Calculated properties

MgBeP2S6 (space group P-31c, trigonal) / MPB, on r2SCAN with the gap of HSE06 / shortest wavelength with anomalous dispersion in a waveguide: 592 nm
Si4B30As4P (space group P-1, triclinic) / MPB, on r2SCAN+rVV10 with the gap of HSE06 / shortest wavelength with anomalous dispersion in a waveguide: 544 nm
cubic diamond (C) / MPB, on r2SCAN+rVV10 with the gap of HSE06 / shortest wavelength with anomalous dispersion in a waveguide: 375 nm
lithium sulfide (Li2S) (space group P63/mmc, hexagonal) / r2SCAN+D4 with the gap of HSE06 / shortest wavelength with anomalous dispersion in a waveguide: 724 nm
Bi2SiTeO8 (space group P-1, triclinic) / MPB, on r2SCAN+rVV10 with the gap of HSE06 / shortest wavelength with anomalous dispersion in a waveguide: 597 nm
tungsten selenide (WSe2) (space group P63/mmc, hexagonal) / MPB, on r2SCAN with the gap of HSE06 (remark: the shortest wavelength that was tried) / shortest wavelength with anomalous dispersion in a waveguide: 1136 nm
lanthanum magnesium zirconium sulfide (La2MgZrS6) (space group P21/c, monoclinic) / MPB, on r2SCAN+rVV10 with the gap of HSE06 / shortest wavelength with anomalous dispersion in a waveguide: 751 nm
ordered Ga0.5Al0.5BO3 (space group C2/c, monoclinic) / MPB, on r2SCAN with the gap of HSE06 / shortest wavelength with anomalous dispersion in a waveguide: 467 nm
Cd2Al2Te5 (space group C2) / MPB, on r2SCAN+rVV10 with the gap of HSE06 / shortest wavelength with anomalous dispersion in a waveguide: 820 nm
zinc sulfide (ZnS) (space group Pnma, orthorhombic) / r2SCAN+D4 with the gap of HSE06 / shortest wavelength with anomalous dispersion in a waveguide: 670 nm
CaBi2Mg2Si3O12 (space group I41/acd) / MPB, on r2SCAN with the gap of HSE06 / shortest wavelength with anomalous dispersion in a waveguide: 640 nm
Be2SiS4 (space group Pmn21, orthorhombic) / MPB, on r2SCAN+rVV10 with the gap of HSE06 / shortest wavelength with anomalous dispersion in a waveguide: 586 nm
CuAlGe2N4 (space group Pc, monoclinic) / MPB, on r2SCAN+rVV10 with the gap of HSE06 / shortest wavelength with anomalous dispersion in a waveguide: 670 nm
In4Al15BAs20 (space group P1) / MPB, on r2SCAN+rVV10 with the gap of HSE06 / shortest wavelength with anomalous dispersion in a waveguide: 706 nm
Ac2ScAlO6 (space group C2/m) / MPB, on r2SCAN with the gap of HSE06 / shortest wavelength with anomalous dispersion in a waveguide: 523 nm
strontium bismuth tantalum oxide (SrBi2Ta2O9) (space group I4/mmm, tetragonal) / MPB, on r2SCAN with the gap of HSE06 / shortest wavelength with anomalous dispersion in a waveguide: 601 nm
magnesium beryllium nitride (MgBe2N2) (space group P-3m1, trigonal), gap: G0W0 / MPB, on r2SCAN with the gap of G0W0 from r2SCAN / shortest wavelength with anomalous dispersion in a waveguide: 480 nm
LiBe2InTe4 (space group I-4) / MPB, on r2SCAN+rVV10 with the gap of HSE06 / shortest wavelength with anomalous dispersion in a waveguide: 846 nm
wurtzite BeTe (space group P63mc, hexagonal) / MPB, on r2SCAN+rVV10 with the gap of HSE06 / shortest wavelength with anomalous dispersion in a waveguide: 618 nm
TaBO4 (space group I41/amd, tetragonal) / MPB, on r2SCAN with the gap of HSE06 / shortest wavelength with anomalous dispersion in a waveguide: 509 nm
CaSiN2 (space group Pna21, orthorhombic) / MPB, on r2SCAN with the gap of HSE06 / shortest wavelength with anomalous dispersion in a waveguide: 611 nm
LaYMgSiO6 (space group P21, monoclinic) / MPB, on r2SCAN with the gap of HSE06 / shortest wavelength with anomalous dispersion in a waveguide: 513 nm
zinc-blende AlP (space group F-43m), gap: G0W0 / MPB, on r2SCAN with the gap of G0W0 from r2SCAN / shortest wavelength with anomalous dispersion in a waveguide: 596 nm
calcium beryllium titanium oxide (CaBeTi2O6) (space group Pmc21, orthorhombic) / MPB, on r2SCAN with the gap of HSE06 / shortest wavelength with anomalous dispersion in a waveguide: 643 nm